DFT results

[the study of a defect (r²SCAN, against HSE06's band edges, with one trapped carrier's self-interaction removed)] Sn3GeO8 in Immm, Ga-on-Sn substitution: defect's formation energy in mid-gap, under the growth that favours it = 1.25 eV
[the study of a defect (r²SCAN+rVV10, against HSE06's band edges)] InGa7Sb8 in F-43m, Co-on-Ga substitution: defect's formation energy in mid-gap, under the growth that favours it = 1.17 eV, defect's formation energy in mid-gap on its cheapest site, under the growth that favours it = 1.17 eV
[the study of a defect (r²SCAN, against HSE06's band edges)] BaSr2O3 in P-3m1, O vacancy: defect's formation energy in mid-gap, under the growth that favours it = -1.10 eV, defect's formation energy in mid-gap on its cheapest site, under the growth that favours it = -1.10 eV
[the study of a defect (r²SCAN, against HSE06's band edges)] Ag3Cu3P2S8 in P1, H at an interstitial site: defect's formation energy in mid-gap, under the growth that favours it = 1.84 eV
[the study of a defect (r²SCAN, against HSE06's band edges)] MgB7 (magnesium heptaboride) in Imma, O at an interstitial site: defect's formation energy in mid-gap, under the growth that favours it = 0.94 eV, interstitial's formation energy in mid-gap, from its element = -4.05 eV
[the study of a defect (r²SCAN, against HSE06's band edges)] chalcopyrite CdGeAs2 in I-42d, interstitial Fe: defect's formation energy in mid-gap, under the growth that favours it = 1.80 eV, interstitial's formation energy in mid-gap, from its element = 1.72 eV
[the study of a defect (r²SCAN, against HSE06's band edges)] ν-DyBO3 in P-1, interstitial Mg: defect's formation energy in mid-gap, under the growth that favours it = 1.39 eV, interstitial's formation energy in mid-gap, from its element = 0.10 eV
[the study of a defect (r²SCAN, against HSE06's band edges)] alpha-strontium metasilicate in C2/c, Na at an interstitial site: defect's formation energy in mid-gap, under the growth that favours it = -0.71 eV, interstitial's formation energy in mid-gap, from its element = -1.15 eV
[the study of a defect (r²SCAN, against HSE06's band edges, with one trapped carrier's self-interaction removed)] tetragonal SrHfO3 in I4/mcm, Cs on Sr's site: defect's formation energy in mid-gap, under the growth that favours it = -0.25 eV
[the study of a defect (r²SCAN+rVV10, against HSE06's band edges)] PdP4F12 in I-43m, interstitial Li: defect's formation energy in mid-gap, under the growth that favours it = 2.88 eV
[the study of a defect (r²SCAN+rVV10, against HSE06's band edges)] Hg4BeSe5 in I-4, Na at an interstitial site: defect's formation energy in mid-gap, under the growth that favours it = -0.06 eV, interstitial's formation energy in mid-gap, from its element = -1.84 eV
[the study of a defect (r²SCAN, against HSE06's band edges)] 6H-carborundum in P63mc, Mn-on-Si substitution: defect's formation energy in mid-gap, under the growth that favours it = 2.48 eV
[the study of a defect (r²SCAN, against HSE06's band edges)] BaBi2O6 in P-31m, Ag at an interstitial site: defect's formation energy in mid-gap, under the growth that favours it = -0.41 eV, interstitial's formation energy in mid-gap, from its element = -0.61 eV
[the study of a defect (r²SCAN+rVV10, against HSE06's band edges, with one trapped carrier's self-interaction removed)] Cd4Te3Se in P-43m, As on Te's site: defect's formation energy in mid-gap, under the growth that favours it = 0.55 eV
[the study of a defect (r²SCAN+rVV10, against HSE06's band edges)] In2SbAs in P-4m2, vanadium-on-In substitution: defect's formation energy in mid-gap, under the growth that favours it = 1.47 eV
[the study of a defect (r²SCAN, against HSE06's band edges)] Y3BiO6 in R-3, Ni at an interstitial site: defect's formation energy in mid-gap, under the growth that favours it = 2.39 eV, interstitial's formation energy in mid-gap, from its element = 2.26 eV